amorphous InGaZnO4 (cooled at 3 K/ps), Ga atom (neighbours O at 1.81, 1.82, 1.88 and 1.92 Å; nearest metal Zn at 3.05 Å; 2.86 Å from the defect) at interstitial H (charge +1; as a hydroxyl; nearest metals Zn at 2.5 Å, In at 2.6 Å, Ga at 2.9 Å, Zn at 2.9 Å and Zn at 3.1 Å) | HSE06 on r2SCAN geometries (remark: such values missed their lab check; a learned potential made the glass; includes a lasting rearrangement of the glass; the sign means little, as η is near 1) | gallium-71 quadrupolar coupling C_Q 11.1 MHz | asymmetry parameter of the nuclear quadrupole interaction 0.90
amorphous ternary oxide containing indium and gallium in a mole ratio of 1 to 1, Ga atom (bonded to 4 O; 2.81 Å from the defect) at an O vacancy (charge +2; the missing O was bonded to 1 In and 2 Ga; nearest metals Ga at 2.3 Å, Ga at 2.3 Å, Ga at 2.6 Å, Ga at 2.8 Å and In at 3.1 Å) | HSE06 on r2SCAN geometries (remark: such values missed their lab check; a learned potential made the glass; the sign means little, as η is near 1) | gallium-71 quadrupolar coupling C_Q -10.9 MHz
amorphous ternary oxide containing indium and gallium in a mole ratio of 1 to 2, Ga atom (bonded to 5 O at 1.87 to 1.96 Å), defect-free quenched configuration #2 | r2SCAN with semicore states (remark: such values missed their lab check; a learned potential made the glass) | gallium-71 quadrupolar coupling C_Q -12.3 MHz
In-Ga-Zn oxide (amorphous, 1:3:2 metal atomic ratio), Ga atom (bonded to 4 O; 3.86 Å from the defect) at interstitial H (charge -1; as a hydroxyl; nearest metals Ga at 2.3 Å, Zn at 2.5 Å, Ga at 2.8 Å, Zn at 2.8 Å and Ga at 2.9 Å) | r²SCAN (remark: such values missed their lab check; a learned potential made the glass; metals trap two of the electrons, and in HSE06 such forms are almost never as stable as charge +1) | gallium-71 quadrupolar coupling C_Q 15.5 MHz | asymmetry parameter of the nuclear quadrupole interaction 0.80